Computed values

compound; functional; relative energy (starting structure = 0) [eV]
Si: the Si(001) surface with 3 O and 2 Si added, structure ab8391; r2SCAN meta-GGA; -3.28
HfO2: polar orthorhombic HfO2 with 1 La, 1 O, 1 Y and 2 H added, and 2 Hf removed, in charge state −2, structure 0e8b1a; PBEsol; -0.31